Computed values

Crystal, Space group, Functional, Result, observed
Cs2ScInBr6, Fm-3m, r2SCAN+rVV10, density 4.04 g/cm³; energy above competing phases 39 meV/atom; cohesive energy 3.51 eV/atom, -
Ca3LaBi2, I4mm, r2SCAN+rVV10, density 5.69 g/cm³; cohesive energy 3.56 eV/atom; states at Fermi level 0.441 per eV per atom, -
hexagonal Sn3Pt2PdAc3, "P-62m, #189", DFT (r2SCAN), density 10.95 g/cm³; cohesive energy 5.02 eV/atom; states at Fermi level 0.307 per eV per atom, -
monoclinic BaP2TeO8, "C2/m, #12", DFT (r2SCAN), density 4.21 g/cm³; energy above competing phases 49 meV/atom; cohesive energy 5.10 eV/atom, -
tetragonal LiBO2 (lithium metaborate), "I-42m, #121", r2SCAN+rVV10, density 1.58 g/cm³; energy above competing phases 77 meV/atom; cohesive energy 5.93 eV/atom, LiBO2 (P21/c): density = 2.18 g/cm³
CaTh2As3, Immm, DFT (r2SCAN), density 7.42 g/cm³; energy above competing phases 3 meV/atom; cohesive energy 5.37 eV/atom; states at Fermi level 0.35 per eV per atom, -
orthorhombic Mo2P (dimolybdenum phosphide), "Pmmn, #59", DFT (r2SCAN), density 8.30 g/cm³; cohesive energy 5.18 eV/atom; states at Fermi level 0.595 per eV per atom, -
hexagonal BiHgPt2, "P-6m2, #187", DFT (r2SCAN), density 15.40 g/cm³; energy above competing phases 14 meV/atom; cohesive energy 3.70 eV/atom; states at Fermi level 0.41 per eV per atom, -
orthorhombic TiPN3, "Cmcm, #63", DFT (r2SCAN), density 4.36 g/cm³; cohesive energy 5.40 eV/atom, -
tetragonal NiMo5Ge2, "I4/mcm, #140", DFT-PBEsol, density 9.92 g/cm³; states at Fermi level 0.74 per eV per atom, -
orthorhombic ZrSCl, "Pmmn, #59", r2SCAN+rVV10, density 3.93 g/cm³; energy above competing phases 7 meV/atom; cohesive energy 5.45 eV/atom; states at Fermi level 0.36 per eV per atom, -
Ca3PdS4, C2/m, r2SCAN+rVV10, density 3.40 g/cm³; energy above competing phases 120 meV/atom; cohesive energy 4.79 eV/atom, -
ThTaN3, Pm-3m, DFT (r2SCAN), density 11.41 g/cm³; energy above competing phases 227 meV/atom; cohesive energy 7.11 eV/atom, -
triclinic BaGeO3 (barium metagermanate), "P-1, #2", r2SCAN+rVV10, density 5.06 g/cm³; cohesive energy 5.50 eV/atom, BaGeO3 (hexagonal): density = 4.73 g/cm³
tetragonal Sn2CsBr5, "I4/mcm, #140", r2SCAN+rVV10, density 4.73 g/cm³; energy above competing phases -21 meV/atom; cohesive energy 3.07 eV/atom, -
monoclinic InLiCl4, "P2/c, #13", r2SCAN+rVV10, density 3.28 g/cm³; energy above competing phases 20 meV/atom; cohesive energy 3.25 eV/atom, -